Formula; Symmetry; Functional; Volume [Å³ per atom]
orthorhombic BaCaCdAsBi; Cmc2_1, orthorhombic; GGA-PBEsol; 31